Task: estimate the DFT (PBEsol) result for C40 VSi2.
Answer: calculated E_gap 0.00 eV
As measured, it has a band gap of 0 eV (a metal, no gap).